Q: What does r2SCAN+rVV10 give for the reaction 2 N(surface) + 3/2 O2(g) → 3 O(surface) + N2(g) on initially bare β-Si3N4(10-10), after replacing 2 N by 3 O at 3.0 places per nm² (1.32 nm² cell) (remark: not checked against measurements; a rebuilt layer, which a real surface needn't reach; this coverage is unstable against its neighbours, or a lower structure was missed)?
A: The average reaction energy from zero to this coverage is -11.86 eV.

Task: estimate the rev-vdW-DF2//r2SCAN+rVV10 result for the reaction F(g) → F(surface) on initially bare Mo(100), after adsorbing 20.2 F per nm² (0.79 nm² cell) (remark: r2SCAN+rVV10 missed its lab check; a rebuilt layer, which a real surface needn't reach; r2SCAN+rVV10's magnetism here may be an artefact).
Answer: average reaction energy from zero to this coverage -4.86 eV

Task: estimate the r2SCAN+rVV10 result for the reaction OH(surface) + HCl(g) → Cl(surface) + H2O(g) on (0001) surface of GaN, three quarters of its topmost gallium atoms capped by OH and the remainder by H2O, after exchanging 8.6 OH per square nanometer for chlorine (surface area of 1.05 nm² per cell) (remark: not checked against measurements; a rebuilt layer, which a real surface needn't reach; the polar slab has an unscreened field; the starting surface has a lower form).
Answer: average reaction energy from zero to this coverage -0.26 eV and interval-averaged reaction energy (coverage from 5.7/nm² to the current coverage) 0.11 eV

Task: estimate the r2SCAN+rVV10 result for the reaction OH(surface) + 1/2 F2(g) → F(surface) + 1/2 O2(g) + 1/2 H2(g) on rearranged hydroxyl-terminated (OH) hexagonal La2O3(0001) slab in which F atoms replace 7.5 OH groups per nm² (surface area of 1.20 nm² per cell) (remark: not checked against measurements).
Answer: average reaction energy from zero to this coverage -1.15 eV

Task: estimate the rev-vdW-DF2//r2SCAN+rVV10 result for the reaction 1/2 I2(g) → I(surface) on I-covered Ag(111) at a coverage of 3.5 I atoms/nm², starting from the clean surface (surface area of 0.86 nm² per cell) (remark: r2SCAN+rVV10 missed its lab check).
Answer: average reaction energy from zero to this coverage -1.55 eV and interval-averaged reaction energy (coverage from 1.2/nm² to the current coverage) -1.58 eV

Q: What does RPBE//r2SCAN+rVV10 give for the reaction S(g) → S(surface) on initially bare NiAl(110), after adsorbing 17.3 S per nm² (0.92 nm² cell) (remark: r2SCAN+rVV10 missed its lab check; a rebuilt layer, which a real surface needn't reach; r2SCAN+rVV10's magnetism here may be an artefact)?
A: The average reaction energy from zero to this coverage is -3.72 eV.

Task: estimate the RPBE//r2SCAN+rVV10 result for the reaction HF(g) → HF(surface, split or whole) on α-cristobalite SiO2(101) with 4.9 × 10^14 cm⁻² single silanols, after adsorbing 0.6 × 10^14 cm⁻² HF (surface area of 1.63 nm² per cell) (remark: not checked against measurements).
Answer: average reaction energy from zero to this coverage -0.80 eV

Q: What does RPBE//r2SCAN+rVV10 give for the reaction N(surface) + 3/2 Cl2(g) → 3 Cl(surface) + 1/2 N2(g) on initially bare TiN(111), ending in Ti, after replacing 3.2 N per nm² by 3 Cl each (0.93 nm² cell) (remark: not checked against measurements; its electronic state is in doubt; r2SCAN+rVV10's magnetism here may be an artefact)?
A: The average reaction energy from zero to this coverage is -6.37 eV.